{"compound": "V2P", "space_group": "Pnma", "method": "r2SCAN, with independent particles", "imaginary part of the film's refractive index at 193 nm": 2.56, "193 nm refractive index (RI) of the film": 1.93}
{"compound": "1T-SiTe2", "method": "r2SCAN meta-GGA", "avg. imaginary dielectric constant from band-to-band transitions (800–2500 nm)": 7.8, "volume-normalized absorption cross-section of a small spherical particle in water, averaged over λ = 700–1350 nm [μm² per μm³]": 6.9, "volume-normalized absorption cross-section of a small spherical particle in water, averaged over λ = 400–700 nm [μm² per μm³]": 9.1}
{"compound": "ordered Sn0.875Ge0.125O2", "space_group": "Immm", "method": "r2SCAN meta-GGA", "largest eigenvalue of κ_lat (r2SCAN, phonon BTE, T = 300 K) [W/(m·K)]": 29.01}
{"compound": "(11-21)-oriented CaCu5-type YCu5 surface", "method": "r2SCAN meta-GGA", "specific surface energy [J/m²]": 1.53}
{"compound": "Cu2GeTeS2", "space_group": "Imm2", "method": "ensemble Monte Carlo (on r2SCAN's valleys corrected by HSE06)", "remark": "with couplings borrowed from higher states", "electron drift velocity at 100 kV/cm [10⁷ cm/s]": 0.83}
{"compound": "defect chalcopyrite CdGa2S4", "space_group": "I-4", "method": "full matrix elements in PBEsol, on HSE06's bands", "μe from full e–ph matrix elements [cm²/(V s)]": 270}
{"compound": "Sc2SbSe", "space_group": "Pmmn", "method": "r2SCAN meta-GGA", "ρ_calc [g cm⁻³]": 5.16, "ΔE vs. competing phases [meV per atom]": 33, "atomization energy per atom [eV per atom]": 4.74, "DOS at EF [per eV per atom]": 0.44}
{"compound": "(10-10)-oriented NaNbO2 surface", "space_group": "P63/mmc", "method": "r2SCAN meta-GGA", "specific surface energy [J/m²]": 1.62}
{"compound": "Mg3V2O8", "space_group": "Cmce", "method": "r2SCAN+U+rVV10", "ρ_calc [g cm⁻³]": 3.55, "ΔE vs. competing phases [meV per atom]": -31, "expt.": "density = 3.473 g/cm³ (orthorhombic, calculated crystallographic density)"}
{"compound": "NiGa5", "space_group": "I4/mcm", "method": "DFT (PBEsol)", "ρ_calc [g cm⁻³]": 7.23, "ΔE vs. competing phases [meV per atom]": -4, "DOS at EF [per eV per atom]": 0.22}
{"compound": "type-I clathrate Na4Si23", "method": "r2SCAN, quasi-harmonic to first order", "direction-averaged linear expansion coefficient αL(300 K) computed with the r2SCAN functional [ppm/°C]": 8.64, "r2SCAN average linear TEC in the range 300–1000 K [ppm/°C]": 9.9, "thermodynamic Gruneisen parameter γth at T = 300 K from the r2SCAN meta-GGA": 1.17, "constant-volume thermal pressure coefficient at 300 K from the r2SCAN functional [MPa/K]": 2.11, "expt.": "linear thermal expansion coefficient = 20 10⁻⁶/K (type I clathrate, 298 K), Grüneisen parameter = 2.68 (type I clathrate, 298 K)"}
{"compound": "Sn5S6", "space_group": "C2/m", "method": "r2SCAN+rVV10, from the Fermi surface", "mean free-carrier plasma frequency ωpl [eV]": 2.93}
{"compound": "Cd2GeSiP4", "space_group": "I-4", "system": "temperature: 900, bands: hse06, carriers: holes, doping: 19", "method": "strained cells' stresses (r2SCAN)", "longitudinal modulus used as AMSET input [GPa]": 132}
{"compound": "(100)-oriented Ni2Mn3O8 surface", "space_group": "C2/m", "method": "r2SCAN+U+rVV10", "ionization potential (IP) [eV]": 5.91}
{"compound": "(01-12)-oriented ScPt2In2 surface", "space_group": "P-3m1", "method": "r2SCAN+rVV10", "work function φ [eV]": 4.40}
{"compound": "GaTaO4", "space_group": "C2/m", "method": "r2SCAN meta-GGA", "ρ_calc [g cm⁻³]": 7.01, "ΔE vs. competing phases [meV per atom]": 11, "atomization energy per atom [eV per atom]": 6.37}
{"compound": "Y3InN", "space_group": "Pm-3m", "method": "G0W0 from r2SCAN", "G0W0 quasiparticle lifetime of electrons 2 eV above the Fermi level [fs]": 3.7, "single-shot GW inelastic MFP of excited electrons at 2 eV [nm]": 1.3, "single-shot GW inelastic MFP of excited electrons at 5 eV [nm]": 0.5, "quasihole lifetime at 2 eV from one-shot GW [fs]": 6.4, "G0W0 hole inelastic mean free path at 2 eV [nm]": 2.3}
{"compound": "CaY2Ge4O12", "space_group": "P4/nbm", "method": "r2SCAN+rVV10", "formation energy [eV per atom]": -2.62}
{"compound": "rock-salt CaO", "space_group": "Fm-3m", "method": "r2SCAN0", "static relative permittivity": 12.6, "expt.": "static permittivity = 11.8 (ceramic, at 1 MHz)"}
{"compound": "BaLaMgRuO6", "space_group": "I-4", "method": "HSE06 hybrid DFT", "calculated smallest direct band-gap energy Eg,dir [eV]": 2.60}
{"compound": "BaZn3Al2", "space_group": "Cmcm", "method": "r2SCAN+rVV10", "formation energy [eV per atom]": -0.25}
{"compound": "(001)-oriented ErSi surface", "space_group": "Cmcm", "method": "r2SCAN+rVV10", "specific surface energy [J/m²]": 1.52}
{"compound": "Ca3Al2O6", "space_group": "I4/mmm", "method": "r2SCAN meta-GGA", "bulk elastic modulus [GPa]": 150}
{"compound": "Ba4SnSb", "space_group": "I41/amd", "method": "r2SCAN meta-GGA", "bulk elastic modulus [GPa]": 23}